First-principles data

We ran HSE on the (111) face of Pd₂P (Fm-3m, No. 225) (9.8 Å film) (remark: doubtful: it includes the strain energy of another functional's geometry) and found that its surface energy is 0.6 J/m2.
When copper aluminate spinel is calculated with r²SCAN, the density of states within about 0.4 eV of the Fermi level is 0.426 states/eV per atom, the spin polarisation near the Fermi level is -97.01 % and the largest spin moment on one atom is 0.672 μB.
We ran TPSS on In₃BNP₃ (Cm, No. 8) and found that its calculated band gap is 0.3 eV.
When a neutral silicon vacancy (V_Si) in ZrNiSi (Pnma, No. 62) (24-atom cell, from the pure elements) is calculated with MS-PBEl (remark: doubtful: it includes the strain energy of another functional's geometry), the formation energy is 3.6 eV.
We ran DFT-LDA on a tellurium dopant on a sulfur site (Te_S) (next to 1 Sb) in a sheet of SbS₂ (1 in 20) (remark: doubtful: it includes the strain energy of another functional's geometry) and found that its substitution energy is 1.3 eV.
We ran r²SCAN on P substituting for S in KScS2 (R-3m) (1 in 14) and found that its substitution energy is 3.4 eV.
When YZn₆Ga₂ (P4/mmm, No. 123) is calculated with HSE, the density of states within about 0.4 eV of the Fermi level is 0.196 states/eV per atom.
When Rb4IrO4 (I4/m) is calculated with GGA-PBEsol (remark: not the ground state), the volume is 21 Å³/atom.
When the (100) face of MgCd₂S₂Se (Imm2, No. 44) (8.3 Å film) is calculated with HSE, the ionization potential is 6.7 eV.
We ran r²SCAN on a tin substitutional (Sn_Cu) in copper (Fm-3m, No. 225) (1 in 27) and found that its density of states within about 0.4 eV of the Fermi level is 0.302 states/eV per atom.
When a lithium dopant on a titanium site (Li_Ti) in TiCr₂ (Fd-3m, No. 227) (1 in 8) is calculated with PBEsol+DMFT, the largest lasting moment of a d shell in the paramagnet is 0.177 μB and the largest instantaneous moment of a d shell is 2.006 μB.
We ran r²SCAN on Sm₂CN₂O₂ (P-3m1, No. 164) and found that its largest spin moment on one atom is 4.835 μB.
We ran r²SCAN on the (10-10) face of Sc₃ZnAl₃Si₂ (P-62m, No. 189) (17.4 Å film) and found that its mean distance to the nearest neighbour is 2.616 Å, its distance between the film's outermost nuclei is 16.15 Å and its shortest distance between two atoms is 2.545 Å.
When the (100) surface of CuBiS2 (Fdd2) (3.8 Å film) is calculated with GGA-PBEsol, the ionization potential is 4.4 eV.
We ran GGA-PBEsol on HfTi7Al2N6 (P3m1) and found that its elastic constant C33 is 374.7 GPa, its elastic constant C44 is 164.8 GPa and its Poisson's ratio (Hill average) is 0.202.
When the (10-10) face of Rh₂Pt₇ (P-31m, No. 162) (16.5 Å film) is calculated with v2-sregTM, the density of states within about 0.2 eV of the Fermi level is 1.867 states/eV per atom.
We ran PET-OMat-S (machine-learned potential) on Fe₆Mn₂Co (R-3, No. 148) and found that its volume is 11 Å³/atom.
We ran r2SCAN+rVV10 on a cobalt dopant on a manganese site (Co_Mn) in a sheet of Ca₂MnI₆ (1 in 4) and found that its electron affinity is 5.0 eV.
We ran HISS on the (100) face of Sc₂Al₃Ge₂ (C2/m, No. 12) (9.6 Å film) and found that its density of states within about 0.2 eV of the Fermi level is 0.440 states/eV per atom.
We ran WC on the (010) face of Ti₃VC₂N₂ (Cm, No. 8) (7.4 Å film) and found that its work function is 3.3 eV.
When a tin dopant on a titanium site (Sn_Ti) (next to 2 C and 4 N) in TiHfCN (Pmm2, No. 25) (1 in 8) is calculated with HSE, the density of states within about 0.4 eV of the Fermi level is 0.206 states/eV per atom.
We ran GGA-PBEsol on the neutral carbon interstitial (Cᵢ) in CoPt₆Sn (P4/mmm, No. 123) (32-atom cell, from the pure elements) (remark: doubtful) and found that its formation energy is 2.4 eV.
When the (001) surface of HfCoSi2 (Cmcm) (7.8 Å film) is calculated with PET-OMat-S (machine-learned potential), the surface energy is 1.5 J/m2.
We ran r2SCAN+SOC on the (110) face of Pd₈Au₂Te (C2/m, No. 12) (7.8 Å film) and found that its density of states within about 0.2 eV of the Fermi level is 0.802 states/eV per atom.